Calculated properties

Crystal  System  Method  Remark  Bond dissociation energy at 0 K [eV]
gas-phase dissociation SiMe2(OMe) → SiMe2 + OCH3  -  PBE0-D3(BJ)//ωB97X-D3(BJ)  not checked against measurements  3.74
the gas-phase dissociation Si(OH)(OMe)3 → Si(OMe)3 + OH  -  B2GP-PLYP-D3(BJ)//ωB97X-D3(BJ)  not checked against measurements  5.84
gas-phase dissociation SiF2(NEt2) → SiF2 + NEt2  -  ωB97M-V//ωB97X-D3(BJ)  not checked against measurements  1.82
gas-phase dissociation In(MeCp)Me2 → InMe2 + MeCp  -  PBE0-D3(BJ)//ωB97X-D3(BJ)  not checked against measurements  2.43
removal of one oxygen atom from an isolated FeOCl2 molecule to leave FeCl2  -  r2SCAN-D4//ωB97X-D3(BJ)  not checked against measurements  3.25
gas-phase dissociation c-C3H6 → C3H5 (SMILES [CH]1CC1) + H  parent molecule: cyclopropane  CCSD(T)//ωB97X-D3(BJ)  not checked against measurements  4.61
the gas-phase dissociation RuF2(CO) → RuF2 + CO  -  CCSD(T)//ωB97X-D3(BJ)  not checked against measurements  0.93
gas-phase dissociation Mo(NtBu)(OH)2 → Mo(OH)2 + NtBu  -  PBE0-D3(BJ)//ωB97X-D3(BJ)  not checked against measurements; a ground state's spin is unsure  4.52